Simulation summary

- C (space group Fd-3m), Sn on C's site next to a vacancy of C, charge -1, spin 1/2, about C2h symmetry: HSE net unpaired spin on all carbon atoms combined 1.00 electrons, net unpaired spin on all tin atoms combined 0.00 electrons
- 4H-silicon carbide, F–Si complex (Fᵢ–Si_C), 4H polytype, charge 0, spin 1/2, on the hexagonal site of C, about Cs symmetry: DD-PBE0 on HSE06 geometries (remark: this charge is never the stable one) net unpaired spin on all carbon atoms combined 0.30 electrons, net unpaired spin on all fluorine atoms combined 0.07 electrons, net unpaired spin on all silicon atoms combined 0.62 electrons